Q: What does HSE06 at r2SCAN's lattice give for substitutional vanadium on the Si site paired with a Si-on-C antisite in 4H-carborundum (P63mc) (4H structure, charge state 0, defect slightly distorted from C_3v to Cs)?
A: The average Si–Si bond length over 3 bonds to the defect Si is 2.184 Å.